Simulation summary

Calculations on C₅H₇N₁₁O₆ in P1̄, triclinic (at p = 0.5 GPa) with r2SCAN+D3(BJ) yield a longest O bond length in the first coordination shell of 1.260 Å and a volume change of -2.497 %.
Calculations on ordered W₀.₂₅Mo₀.₇₅S₁.₇₅Te₀.₂₅ in Pm, monoclinic with MS-B86bl yield a theoretical band gap E_g of 0.67 eV.